V_Si near the Si4O5N2/Si(001) interface, 1.8 Å from interface 2 into the Si, bonded to 4 Si atoms; TASK (remark: one site in one model; one charge is only metastable; includes a wider rearrangement of the stack; the same calculation in HSE06 missed its lab check); energy of the +2/0 charge transition level above the valence-band maximum of silicon: -0.50 eV